Simulation summary

ωB97X-D3(BJ) predicts that the vapor-phase conversion of MoO2Cl2 and CO to MoOCl2 and CO2 via oxygen transfer has a standard entropy of activation at 298 K (p° = 1 bar) on the triplet surface with respect to infinitely separated reactants of -123.8 J/(mol K) and a zero-point vibrational energy (ZPVE) contribution to the enthalpy of activation from the isolated reactants on the triplet surface of 0.9 kJ/mol.
r²SCAN on HSE06 geometries gives Si_i in 3C-silicon carbide in F-43m (3C polytype, charge +1, spin 1/2, about Cs symmetry, nucleus: Si with 3 C at 1.75 to 1.95 Å and 4 Si at 2.14 to 2.48 Å, part of the defect and with the most spin) (remark: this charge is never the stable one; the state is in doubt) a N↑ − N↓ in the atom's Voronoi cell of 0.333 electrons.
r²SCAN+rVV10 gives the etch step (*O)3Si(OCH3) + H2O(g) → (*O)2Si(OCH3)(OH) + *OH (H2O breaking the Si-O back bond) on α-cristobalite SiO2(101) with 4.9 single silanols per nm² (1.63 nm² cell) (remark: this method missed its lab check on barriers) an activation energy from the adsorbed state of 1.81 eV, an E_TS (relative to separated reactants) of 1.08 eV and a ΔE‡_rev of 0.54 eV.
ωB97M-V/SMD//B3LYP-D4 gives the aqueous cleavage of the Si-O bond of SiH-O at a corner of the cage Si4O6, whose other corners bear H (a cluster model of hydrogen silsesquioxane) by F⁻ (3 further explicit waters, etchant at 1 mol/L, associative path) (remark: this method missed its lab check; no saddle was found, so a constrained structure stands in for it; in ωB97M-V/SMD it lies below a neighboring minimum, so is no barrier from that side) a ΔG_TS1 relative to the sum of the isolated reactants (Si–F bond making, T = 25 °C) of 38.7 kJ/mol.